Computed values

According to PBE+D3(BJ), a free-standing 2D crystal of TiPbCl6 [R3, rhombohedral] (1 monolayer) has an E_f of -1.5 eV/atom.